Computed values

formula, space group, method, bulk modulus [GPa]
MgSn2S3, P-3m1, PET-MAD-S 1.6 (machine-learned potential), 62
MgNi3Sc4, Im-3m, DFT (PBEsol), 95
Ga2SSe2, I41md, DFT (PBEsol), 27
In2AlP2As, I-4m2, PET-OMat-S (machine-learned potential), 62
Hf2TiS3Se3, P3m1, r2SCAN+rVV10, 37
Ti3Ni2Au3, P-62m, DFT (PBEsol), 172
Zr2Si2TeSe, P4mm, PET-MAD-S 1.6 (machine-learned potential), 48
HfTi3CN3, Pm-3m, DFT (PBEsol), 289
AuZn2AlTe4, I-42m, PET-OMat-S (machine-learned potential), 45
CsMgCuSe2, Cmme, PET-OMat-S (machine-learned potential), 18
Pd7Ni, Fm-3m, MACE-MPA-0 (machine-learned potential), 150
Mg3Cd2ZnO6, Amm2, r2SCAN+rVV10, 137